monoclinic Pb2TlKCl8 (space group P2/m) by r²SCAN+rVV10 => m_e* 1.30 m_0
tetragonal ZnPd4Ca5 (space group P4/mmm) by DFT (r2SCAN) => imaginary part of the dielectric constant due to interband transitions at 0.5 eV 33, imaginary part of the dielectric constant due to interband transitions at 0.75 eV 56, imaginary part of the dielectric constant due to interband transitions at 1 eV 62, imaginary part of the dielectric constant due to interband transitions at 1.25 eV 34, imaginary part of the dielectric constant due to interband transitions at 1.5 eV 15, imaginary part of the dielectric constant due to interband transitions at 2 eV 6.4
monoclinic Ni3SiB (space group C2/m) by DFT (r2SCAN) => C46 28.7 GPa
hexagonal CuNi (space group P6_3/mmc) by r²SCAN+SOC => Ni orbital moment for magnetization along the c axis 0.046 μB, Ni orbital moment for magnetization along the a axis 0.035 μB
tetragonal Al3Zn4AgBa2 (space group P-4m2) by DFT (r2SCAN) => NN Zn–Al separation 2.66 Å, NN Ag–Zn separation 2.67 Å, NN Ba–Al separation 3.52 Å
orthorhombic NpCuCaSe3 (space group Cmcm) by DFT (r2SCAN) => electron DOS effective mass 0.51 m_0, effective density of states in the conduction band at 300 K 9.1e+18 cm^-3, separation between the lowest conduction band and the next one of the same spin 0.22 eV, spin splitting between the conduction band edges 0.45 eV, hole eff. mass 0.78 m_0, valence-band density-of-states effective mass 0.67 m_0
Pd8Al2Sb (space group Imm2) by DFT (r2SCAN) => imaginary part of the dielectric constant due to interband transitions at 0.5 eV 75, imaginary part of the dielectric constant due to interband transitions at 0.75 eV 39, imaginary part of the dielectric constant due to interband transitions at 1 eV 26, imaginary part of the dielectric constant due to interband transitions at 1.25 eV 19, imaginary part of the dielectric constant due to interband transitions at 1.5 eV 20, imaginary part of the dielectric constant due to interband transitions at 2 eV 18
full-Heusler AlMnIr2 by DFT (r2SCAN) => logarithmic volume derivative of the magnetic moment 0.47, K 236 GPa
orthorhombic PdNa2RbO2 (space group Pnnm) by r²SCAN shifted to the HSE06 gap => calculated energy difference ΔE (absorption onset minus band gap) 0.06 eV, photon energy at which the direct absorption coefficient reaches 10 μm⁻¹ 3.73 eV, α_dir(589 nm) 0.018 per μm, ideal PCE at 0.5 μm absorber thickness (direct transitions only) 16.6 %
orthorhombic Mn3MgSe4 (space group Pmn2_1) by r²SCAN+rVV10 => 3d-projected electron count per Mn site in the occupied bands 5.3, occupied Mn 3d band centre relative to the VBM -2.58 eV, 4p-projected electron count per Se site in the occupied bands 5.2, occupied Se 4p band centre relative to the VBM -2.58 eV
rhombohedral Fe3Ti2Sb2 (space group R3m) by DFT (r2SCAN) => enthalpy of formation -0.22 eV atom⁻¹
monoclinic Pd3NiTiZr2As4 (space group Pm) by DFT (r2SCAN) => 4d-projected electron count per Zr site in the occupied bands 3.1, occupied Zr 4d band center relative to the Fermi level -3.00 eV, 3d-projected electron count per Ti site in the occupied bands 2.9, occupied Ti 3d band center relative to the Fermi level -2.25 eV, 3d-projected electron count per Ni site in the occupied bands 8.9, occupied Ni 3d band center relative to the Fermi level -2.11 eV
C24H26Cl2N4O12 (space group P2/c) by r²SCAN+rVV10 shifted to the HSE06 gap => refractive index n for 589 nm light polarised at 22° to the c axis 1.65, index of refraction along b at a wavelength of 589 nm 1.83, index of refraction at 45° to the a-axis for a wavelength of 589 nm 1.96
monoclinic MnLi2O3 by r²SCAN+SOC => MAE per unit volume 0.014 MJ/m³, E_MCA 0.0042 meV per magnetic atom
HfTaB3 (space group Cmcm) by DFT (r2SCAN) => imaginary part of the dielectric constant due to interband transitions at 0.5 eV 52, imaginary part of the dielectric constant due to interband transitions at 0.75 eV 39, imaginary part of the dielectric constant due to interband transitions at 1 eV 33, imaginary part of the dielectric constant due to interband transitions at 1.25 eV 28, imaginary part of the dielectric constant due to interband transitions at 1.5 eV 25, imaginary part of the dielectric constant due to interband transitions at 2 eV 21
monoclinic CuLu2B4O10 (space group P2_1/c) by r²SCAN shifted to the HSE06 gap => photon energy at which the direct absorption coefficient reaches 1 μm⁻¹ 4.00 eV, calculated energy difference ΔE (absorption onset minus band gap) 0.13 eV, photon energy at which the direct absorption coefficient reaches 10 μm⁻¹ 5.01 eV, α_dir(589 nm) 0.00 per μm, ideal PCE at 0.5 μm absorber thickness (direct transitions only) 0.0 %